Simulation summary

The (112̄0) surface plane of AsGa₂N (space group R3m) (5.4 Å film) was studied in WC, where its CBM depth below vacuum equals 4.55 eV. Within r²SCAN+D4, the (101̄0) surface plane of Cd₂HgO₃ (space group R3̄m) (5.9 Å film) is found to have a CBM depth below vacuum of 4.85 eV.